Calculations on triclinic GaScZnSe2STe in P1 with HSE06 hybrid DFT (remark: doubtful: it includes the strain energy of another functional's geometry) yield a mixing enthalpy with respect to P1 ZnScGaSe3Te and P1 ZnScGaS3Te of 3.010 meV atom⁻¹.